Simulation summary

| compound | space group | system | theory | surface energy [J/m²] |
|---|---|---|---|---|
| Ta3Pd | Cmmm | (010) surface plane, 11.0-Å-thick slab | EAM (force field) | 1.81 |
| Cs2PdBi2 | Cmcm | (010) surface plane, 22.7-Å-thick slab | r²SCAN+D3(BJ) | 0.23 |